* tetragonal WRb₂OCl₅ (I4mm): MACE-MPA-0 (machine-learned potential) lowest optical phonon at the zone centre (negative if imaginary) -44.43 cm⁻¹
* epsilon-Bi₂O₃: GGA-PBEsol formation energy -1.2 eV/atom [experiment: Bi2O3 (monoclinic, P21/c): formation enthalpy = -574 kJ/mol, or -1.19 eV/atom (298 K)]
* trigonal Cd₅ZnO₆ (P31m): r2SCAN+rVV10 volume 15 Å³/atom
* MgCdSeS (Pc): PBEsol+D3(BJ) electron effective mass 0.16 m_e